When the ligand transfer F* + Ga(NMe2)3 → NMe2* + GaF(NMe2)2, which hands NMe2 to a top Al atom (originally bonded to 3 O and 3 F) on fluorinated α-Al2O3(0001), with 15.3 F per nm² (1.37 nm² cell) is calculated with r²SCAN+rVV10 (remark: a surface atom is also pulled from its site; the product has a lower form), the length of the newly formed N-Al bond in the product is 1.74 Å.